hydroxylated α-cristobalite SiO2(101) (4.9 OH/nm², single silanols), etch step (*NH)2(*O)SiF + H(g) → (*NH)2SiHF + *O• (H• breaking the Si-O back bond, from the Si side; NH in place of two of the site's O neighbours), supercell cross-section 1.63 nm²
functional: HSE06-D3(BJ)//r²SCAN+rVV10
remark: this method missed its lab check on barriers; a lower path may exist; semilocal DFT tends to lower or remove radicals' barriers; the saddle may be that of another motion
ΔE‡ relative to the adsorbed reactants: 2.26 eV
barrier height relative to the separated reactants: 2.20 eV
reverse barrier (from the adsorbed state): 1.44 eV
largest energy rise from any state to a later one on the reaction profile (overall barrier): 2.26 eV

RuAl(110), Al/Ru-terminated: cyclo[CH2CH2CH2CHCH]* → cyclo[CH2CH2CHCHCH]* + H*
functional: RPBE//rev-vdW-DF2
E_TS − E_IS, with the adsorbed reactant as initial state: 0.44 eV
E_a,app (from the gas-phase reactant): 0.16 eV

gas-phase proton-transfer reaction MoO(NH2)Cl3 + NH3 → MoO(NH2)2Cl2 + HCl
functional: r²SCAN-D4//ωB97X-D3(BJ)
remark: the same calculation in ωB97M-V missed its lab check on transition metals' reaction enthalpies
heat of reaction ΔH at 298 K: 20.7 kJ mol⁻¹

Ge–Si bond cleavage in GeH(SiH3)2-SiH3 (SiGe cluster model) by OH⁻ and N(CH3)4⁺ in aqueous solution, 3 more waters included explicitly, 1 mol dm⁻³ etchant with its components already associated, proceeds directly with no adduct
functional: ωB97M-V/C-PCM//B3LYP-D4
remark: this method missed its lab check; ωB97M-V's barriers for Ge and SiGe are far above those from measured etch rates
Gibbs free energy of activation ΔG‡ at 25 °C for the greatest climb from the reactants or any previously reached minimum: 115.2 kJ mol⁻¹
log10 of the per-bond transition state theory rate in s⁻¹ at 25 °C with 1 M preformed etchant complex: -7.4

the transition state in the aqueous cleavage of the Ge-Si bond of GeH2(SiH3)-SiH3 (a cluster model of SiGe) by HF, 2 further explicit waters, etchant at 1 mol/L, direct path with no adduct; at this point: Ge-F forms, Ge-Si breaks and 3 H transfers
functional: B3LYP-D4/C-PCM
Ge–Si_LG distance (LG: leaving group): 3.116 angstrom
imaginary frequency magnitude: 132 cm-1
Ge···F distance for the bond being formed: 1.875 angstrom
angle between the forming bond and the leaving-group bond: 166 deg

ζ-Nb2O5, Br substituting for O, Wyckoff position 4e, coordinated by 2 Nb at 1.93 Å on average
functional: DD-RSH-CAM
remark: a further charge may be stable; this method missed its lab check
highest thermodynamically stable charge state: 7 e
lowest stable net charge: 0.00 e

Sr/Ge co-doped zinc-blende AlN (8.33% Sr and 8.33% Ge, as fractions of cation sites), stress-free, Al40Sr4Ge4N48 SQS supercell, one configuration
functional: LDA
remark: not checked against measurements
energy relative to the wurtzite phase: 26.5 meV per formula unit

a single Ti adatom on Cu(100) under 1.5% of biaxial tension
functional: transition-state theory on PBEsol with r²SCAN+rVV10's prefactor
remark: not checked against measurements
single-path hopping rate in the most favorable direction at 25 °C: 940 s⁻¹
single-path hopping rate in the most favorable direction at 100 °C: 78000 s⁻¹
single-path hopping rate in the most favorable direction at 250 °C: 1.2e+07 s⁻¹
single-path hopping rate in the most favorable direction at 400 °C: 2e+08 s⁻¹

indium gallium oxide (amorphous, 2 In per 1 Ga), In atom (bonded to 6 O at 2.10 to 2.35 Å), defect-free, melt-quenched sample 7
functional: HSE06 on r²SCAN geometries
remark: such values missed their lab check, which had only other elements; a learned potential made the glass
¹¹⁵In quadrupolar coupling constant C_Q: -237 MHz

a single Ag adatom on Ir(111) under 1.5% of biaxial compression
functional: transition-state theory on r²SCAN+rVV10
remark: not checked against measurements; only a scale, as the barrier is under 3 kT
single-path hopping rate in the most favorable direction at 250 °C: 1.3e+11 s⁻¹
single-path hopping rate in the most favorable direction at 400 °C: 2.2e+11 s⁻¹

gas-phase oxidative-addition pathway from Mo(CH2CHCHCH2)2 + HI to MoH(CH2CHCHCH2)2I
functional: ωB97M-V//ωB97X-D3(BJ)
remark: this method missed its lab check on transition metals' reaction enthalpies; a species has a lower, rearranged form
heat of reaction ΔH at 298 K: -178.0 kJ mol⁻¹
Gibbs free energy change for the reaction at 100 °C and 1 bar: -114.6 kJ mol⁻¹
Gibbs free energy change for the reaction at 200 °C and 1 bar: -97.2 kJ mol⁻¹
Gibbs free energy change for the reaction at 300 °C and 1 bar: -79.8 kJ mol⁻¹
Gibbs free energy change for the reaction at 400 °C and 1 bar: -62.3 kJ mol⁻¹

zinc-blende GaAs, Cr substituting for Ga, neutral defect with 3 unpaired electrons, concentration 1 × 10²⁰ cm⁻³
functional: HSE06 (partly with r²SCAN force constants) + T-matrix and Boltzmann transport
remark: the same calculation in r2SCAN missed its lab check; leaves out scattering by the defect's spin or reorientation; rough, as its electronic state depends on the k-points; rough, as an atom is too loosely held to be harmonic
lattice contribution to thermal conductivity at 300 K including boundary scattering with L_b = 20 nm: 5.90 W/(m·K)
lattice contribution to thermal conductivity at 300 K including boundary scattering with L_b = 100 nm: 10.9 W/(m·K)
lattice contribution to thermal conductivity at 300 K including boundary scattering with L_b = 1000 nm: 14.8 W/(m·K)